First-principles data

| crystal | symmetry | system | theory | remark | result | experiment |
|---|---|---|---|---|---|---|
| tetragonal yttrium oxychloride | #129 | +2.25% shear strain between [001] and [100] | DFT (r2SCAN) | - | lowest optical phonon at the zone centre (negative if imaginary) 98.60 cm⁻¹; mean electronic relative permittivity 3.978; long-wavelength refractive index (mean over directions) 1.995 | - |
| marcasite FeS2 | Pnnm | - | GW (G0W0@PBE) | - | theoretical smallest direct gap 0.925 eV | - |
| In3AlP2As2 | Pmm2 | - | DFT (PBE) | - | lattice constant a 4.198 Å; lattice constant b 4.213 Å; lattice constant c 11.92 Å; density 4.592 g/cm³; mean distance to the nearest neighbour 2.546 Å; shortest distance from In to its first shell of neighbours 2.580 Å | - |
| ordered MoSe$_{1.25}$S$_{0.75}$ | #8 | +0.5% uniaxial strain along [010] | rev-vdW-DF2 | - | volume 19.6 Å³ per atom | - |
| CdNiCl$_4$ | #12 | +2.4% uniaxial strain along [010] | rVV10 | - | theoretical band gap 1.25 eV | - |
| cuprite (dicopper oxide) | - | +2.4% biaxial strain in the (001) plane, other dimensions held | mBJ | - | theoretical smallest direct gap 0.726 eV | unstrained Cu2O (Pn-3m): band gap 2.2 eV (0 K) |
| Sn$_2$GeSiO$_8$ | #5 | -1.5% biaxial strain in the (001) plane, other dimensions held | DFT (PBE) | - | theoretical smallest direct gap 2.651 eV | - |
| α-cristobalite silicon dioxide | #92 | - | WC | - | formation energy -2.81 eV per atom | formation enthalpy -907.8 kJ/mol (alpha cristobalite, 298 K) |
| Na$_2$Ni$_4$Zn$_2$O$_7$ | #102 | - | DFT (r2SCAN) | - | magnetic moment 0.00 μB per atom | - |
| CaMg3H8 | Immm | at 3 GPa | r²SCAN0 | - | theoretical band gap 4.77 eV | - |
| Sb4Al2N3As3 | P3m1 | - | BLYP | doubtful: it includes the strain energy of another functional's geometry | formation energy 0.17 eV per atom | - |
| Ba$_2$SnPbO$_6$ | #123 | -1% biaxial strain in the (100) plane | DFT (PBE) | doubtful | density of states within about 0.2 eV of the Fermi level 0.036 states/eV per atom | - |